DFT results

Ag2HfTe3 (space group C2/m, #12), carriers: electrons | HSE06 with spin-orbit coupling where it matters, over all directions | electron effective mass m*: 0.95 m_0
orthorhombic ZnSiN2 (space group Pna21) | r²SCAN, without spin-orbit coupling, over all directions | electron effective mass m*: 0.35 m_0
HfTeO5 (space group P2_1/c, #14) | r²SCAN, without spin-orbit coupling, over all directions | electron effective mass m*: 0.84 m_0
TiSnO4 (space group Cmmm, #65) | HSE06 with spin-orbit coupling where it matters, over all directions | electron effective mass m*: 0.70 m_0
LiGaMo2O8 (space group P-1, #2) | r²SCAN+rVV10, without spin-orbit coupling, over all directions | electron effective mass m*: 5.69 m_0
SrCdO2 (space group Pnma, #62), carriers: electrons | HSE06 with spin-orbit coupling where it matters, over all directions | electron effective mass m*: 0.32 m_0
Zn2SnS4 (space group I-42m, #121) | DFT (r2SCAN) | electron effective mass m*: 0.30 m_0
PbBiO2Cl (space group Cmcm) | r²SCAN+rVV10 | electron effective mass m*: 0.34 m_0